Simulation summary

Formula	Symmetry	Theory	Remark	E_mix (ref. MgGaN and MgGaP, both P4/nmm) [meV/atom]
Mg2Ga2PN	Imma, orthorhombic	HSE06	doubtful: the cell and its end members may not have kept one structure	117.0